First-principles data

Compound; Symmetry; Case; Method; Remark; Result
Al4InAs2Sb3; Cm; -; M05-2X; -; theoretical band gap E_g 2.33 eV
BiSb2Te4; R-3m; neutral vacancy on the tellurium sublattice (6-fold site), 28-atom supercell; r2SCAN+D3(BJ); -; "average outward displacement of the defect's nearest neighbors -0.558 Å; displacement d_max of the most displaced host atom 2.862 Å"
SrCu12 intermetallic; C2/m; neutral interstitial copper, 26-atom supercell; GGA-PBEsol; -; DOS near E_F (about ±0.4 eV) 0.326 states/eV per atom
Sr3HfFe2O9 (strontium hafnium iron oxide); P-3m1; neutral vacancy on the strontium sublattice (site 2 of 2), 45-atom supercell; r²SCAN; -; "net magnetic moment of the simulation cell (spin only) 22 Bohr magnetons; largest on-site spin moment 3.632 Bohr magnetons"
GaAlSb2 (gallium aluminum antimonide); Pca21; (110) slab, 10.6 Å slab; HSE06; -; theoretical smallest valence-to-conduction band gap at the same k-point 0.699 eV
EuGe2-type BaSi2; -; neutral silicon antisite on the barium site, 27-atom supercell; GGA-PBEsol; -; DOS near E_F (about ±0.4 eV) 0.375 states/eV per atom
IrCoSi; P4/nmm; Ru substituting for Ir, 1 in 8; r²SCAN; -; "unit-cell edge length a 3.534 Å; unit cell dimension c 5.832 Å; average nearest-neighbor distance at the 9-coordinate dopant site 2.582 Å; volumetric strain based on volume per atom -0.169 %"
HfV8Mo3 intermetallic; P3m1; manganese substituting for vanadium (site 4 of 4), 1 in every 24 substituted; PET-OMat-S (machine-learned potential); -; energy of substitution -0.46 eV
Ta3IrRh2 intermetallic; P4/mmm; -; PET-MAD-S 1.6 (machine-learned potential); -; "elastic tensor component C44 73.13 GPa; VRH Poisson's ratio 0.360; aggregate compressional wave velocity V_P 4.330 km/s; aggregate shear-wave velocity V_S 2.026 km/s; Debye temperature derived from elastic moduli 271.1 K"
Ta2NbMoSe8; Imm2; neutral Ta vacancy, 24-atom cell; rVV10; -; DOS near E_F (about ±0.4 eV) 0.559 states/eV per atom
Ru; R-3m; (11-20) slab, 5.4 Å slab; GGA-PBEsol; -; DOS near E_F (about ±0.2 eV) 1.217 states/eV per atom
SnZnS2 (tin zinc sulfide); Cm; two-dimensional crystal, 2 ML; r2SCAN+D3(BJ); -; hole conductivity effective mass (directional harmonic mean) 1.746 m_e
Ru2PtNiAl4; P4/mmm; -; r²SCAN; -; "unit-cell edge length a 3.014 Å; unit cell dimension c 11.58 Å"
Al3NiRhIrZr3; P3; neutral aluminum antisite on the zirconium site, 27-atom supercell; LDA; -; DOS near E_F (about ±0.4 eV) 0.557 states/eV per atom
V2Pd5Au intermetallic; I4/mmm; -; SevenNet-0 (machine-learned potential); not the ground state; average volume per atom 15.3 Å3/atom
AlB2-type Ga2Ba; P6/mmm; -; vdW-DF-cx; -; theoretical band gap E_g 0.00 eV
sinoite (Si2N2O); -; -; DD-r2SCANH; -; "theoretical widest DOS gap near the Fermi level E_F 8.010 eV; theoretical energy separation between the highest filled and lowest empty states 8.010 eV"
D4-ordered AgSbTe2; -; (110) slab, 12.0 Å slab; LDA; -; electron affinity 4.37 eV
HfZr2TiSi8 (hafnium zirconium titanium silicide); Amm2; -; HSE06; -; E_f -0.64 eV per atom
SrPt2CuGa intermetallic; I-4m2; (100) slab, 6.3 Å slab; r²SCAN; doubtful; E_vac − E_F 3.69 eV
SnZrS2Se2; P-1; gallium substituting for tin, 1 in every 4 substituted; r2SCAN+rVV10; -; energy of substitution 0.53 eV
La2Cu2Ga; C2/m; Zn substituting for Cu, 1 in 14; HSE06; -; DOS near E_F (about ±0.4 eV) 0.679 states/eV per atom
CaIrO4 (calcium iridium oxide); P21/c; -; r2SCAN+D3(BJ)-ATM; -; "DOS near E_F (about ±0.4 eV) 0.443 states/eV per atom; degree of spin polarisation around E_F 46.23 %; largest on-site spin moment 0.416 Bohr magnetons"
HfTiNi2Ge4 (hafnium titanium nickel germanide); P4mm; tantalum substituting for hafnium, 1 in every 4 substituted; MACE-MPA-0 (machine-learned potential); -; energy of substitution 1.03 eV
Ru2PtNiSi4 (ruthenium platinum nickel silicide); Amm2; -; GGA-PBEsol; -; DOS near E_F (about ±0.4 eV) 0.489 states/eV per atom
L10 CuAu; P4/mmm; silver substituting for gold, 12.5% Ag doping; r²SCAN; -; DOS near E_F (about ±0.4 eV) 0.276 states/eV per atom
Cd4Zn4Te3S5; Cm; -; r2SCAN-L; doubtful: it includes the strain energy of another functional's geometry; E_f -0.68 eV per atom
CuInTe2 (copper indium telluride); Pmn21; neutral copper antisite on the tellurium site (next to 3 Cu and 1 In), 32-atom cell, chemical potentials of the pure elements; GGA-PBEsol; doubtful: a label or description may not fit the structure that was computed; formation energy 1.84 eV
Rb2AgTaS4 (rubidium silver tantalum sulfide); Fddd; (010) slab, 6.8 Å slab; HSE06; -; "average nearest-neighbor distance ⟨d_NN⟩ 2.549 Å; slab thickness between the outermost nuclei 5.273 Å; shortest interatomic distance 2.266 Å"
V3Ru2 intermetallic; P4/mmm; -; MACE-MPA-0 (machine-learned potential); -; lowest q = 0 optical phonon frequency ν_opt (minus sign if imaginary) 67.40 cm^-1
PuOsB4 (plutonium osmium boride); Cmmm; neutral vacancy on the boron sublattice (site 3 of 3), 24-atom supercell; GGA-PBEsol; not the ground state; "DOS near E_F (about ±0.4 eV) 0.919 states/eV per atom; degree of spin polarisation around E_F 70.78 %; net magnetic moment of the simulation cell (spin only) 17 Bohr magnetons; largest on-site spin moment 4.050 Bohr magnetons"
RbNiBr3 (rubidium nickel bromide); P63/mmc; (11-20) slab, 10.9 Å slab; r²SCAN; not the ground state; largest on-site spin moment 1.550 Bohr magnetons